{"compound": "clean TiN(100)", "system": "surface Ti atom (bonded to 5 N, and to N of the adsorbate; level with the adsorbate-free surface's top heavy atom; one of 2 alike) beside the adsorbed product of the step SiH(NMe2)3 → SiH(NMe2)2* + NMe2*, coverage 0.86 per nm²", "method": "PBEsol ΔSCF on r2SCAN+rVV10 geometries", "remark": "its lab check passed, but had no case like this; the program warned about the relaxation's electronic state; the product may have lower forms", "core-level Ti 2p3/2 binding-energy shift (relative to the substrate's own line) [eV]": 0.20}